Within BEEF-vdW, ThSi2-type USi2(100) (5.8 Å film) is found to have a work function Φ of 3.89 eV. In the lab, USi2 (phase not stated) shows a work function of 3 eV (thermionic emission).
A (010)-oriented film of Cu2 S3 Sn1 (about 11 Å thick (on the ordered crystal's own axes), with Te for the outermost S) was studied in DFT-r2SCAN, where its work function Φ equals 4.07 eV.
Within r²SCAN+D3(BJ)-ATM, tetragonal Ir2 Sc3 Sn1(101) in P4/mmm, #123 (9.0 Å film) is found to have a work function Φ of 3.52 eV.
Within HISS+SOC, a (10-10) film of Pd6Sn2Si (about 12 Å thick (on the ordered crystal's own axes), with Ni for the outermost Pd) is found to have a work function Φ of 4.66 eV.
Heusler YPd2Sn(110) (4.7 Å film) was studied in WC, where its work function Φ equals 3.10 eV.
In substituting for Pt (next to 3 Se and 3 Te) in a sheet of Pt3Se4Te2 (1 in 9) was studied in DFT-PBEsol (remark: doubtful), where its work function Φ equals 4.98 eV.
Within DFT-HSE06, a (110)-oriented film of Al1 Cu1 Ir1 Ni1 (about 8 Å thick, with Pt for the outermost Al) is found to have a work function Φ of 5.18 eV.
Within DFT-PBEsol, monoclinic Fe2 Ir1(001) in C2/m, #12 (5.8 Å film) is found to have a work function Φ of 5.19 eV.
Within DFT-r2SCAN, a 2D form of Se6 Ta1 Ti1 Zr1 is found to have a work function Φ of 5.17 eV.
Within DFT-PBEsol, cubic Al12 Cr1(001) in Im-3, #204 (7.5 Å film) is found to have a work function Φ of 4.07 eV.
Within DFT-r2SCAN, a (100)-oriented film of Fe5 Pd2 Pt5 (about 12 Å thick (on the ordered crystal's own axes), with Ni for the outermost Fe) is found to have a work function Φ of 4.90 eV.
The (110) surface of Y2PtAg in P4/mmm (5.0 Å film) was studied in DFT-HSE06, where its work function Φ equals 3.01 eV.
Within DFT-HSE06, a (010)-oriented film of Ge1 In5 (about 8 Å thick, with Ga for the outermost In) is found to have a work function Φ of 4.10 eV.
Within MVS, hexagonal Bi1 K1 Pb1(10-10) in P6_3mc, #186 (8.1 Å film) (remark: doubtful) is found to have a work function Φ of 3.71 eV.
trigonal ordered Sr0.5Ca0.5AuZn(11-20) in P-3m1, #164 (4.5 Å film) was studied in DFT (LDA), where its work function Φ equals 2.37 eV.
orthorhombic Au2 Pd1 Ti1(100) in Pmmn, #59 (9.4 Å film) was studied in DFT-r2SCAN, where its work function Φ equals 4.84 eV.
orthorhombic Nb1 Ni2(110) in Cmcm, #63 (7.7 Å film) was studied in vdW-DF3-opt1, where its work function Φ equals 3.94 eV.
rhombohedral C2 Hf3(11-20) in R-3m, #166 (4.9 Å film) was studied in DFT-PBEsol, where its work function Φ equals 3.41 eV.
Within GAM, the (001) surface of HfPo in Fm-3m (5.9 Å film) is found to have a work function Φ of 3.60 eV.
Within vdW-DF-cx, orthorhombic Au4 Pd3 Y1(100) in Immm, #71 (9.9 Å film) is found to have a work function Φ of 4.43 eV.
Within DFT-PBEsol, trigonal Rh1 Ti1 Zn1(11-20) in P-3m1, #164 (8.7 Å film) is found to have a work function Φ of 4.29 eV.
The (110) surface of TaRh4Al5 in P4/mmm (6.2 Å film) was studied in DFT-HSE06, where its work function Φ equals 4.56 eV.
orthorhombic Mo2 Rh1 Ta3(010) in Cmmm, #65 (20.1 Å film) was studied in DFT-r2SCAN, where its work function Φ equals 4.80 eV.
Within DFT-r2SCAN, tetragonal Cu1 Mn1 Zr2(110) in P4/mmm, #123 (9.0 Å film) is found to have a work function Φ of 4.04 eV.
A (110)-oriented film of La2 Sc1 (about 10 Å thick) was studied in vdW-DF, where its work function Φ equals 2.11 eV.
orthorhombic Co2 S2 Sc7(010) in Imm2, #44 (13.5 Å film) was studied in DFT-PBEsol, where its work function Φ equals 3.88 eV.
orthorhombic Al1 Y2(010) in Pnma, #62 (10.1 Å film) was studied in DFT-r2SCAN, where its work function Φ equals 3.52 eV.
cubic Ge2 Ir1(110) in Fm-3m, #225 (16.7 Å film) was studied in DFT (LDA), where its work function Φ equals 4.93 eV.
The (11-20) surface of SrMg2Rh in R3m (4.6 Å film) was studied in HISS (remark: doubtful), where its work function Φ equals 3.08 eV.
Within DFT-r2SCAN, tetragonal Ag1 Au2 Mg2(100) in P4/mbm, #127 (11.2 Å film) is found to have a work function Φ of 3.91 eV.
A (10-10) film of YRhZn (about 12 Å thick (on the ordered crystal's own axes), with Co for the outermost Rh) was studied in HISS+SOC, where its work function Φ equals 3.01 eV.
tetragonal Rh5 Si1 Zn4(110) in P4/mmm, #123 (6.2 Å film) was studied in DFT-r2SCAN, where its work function Φ equals 4.89 eV.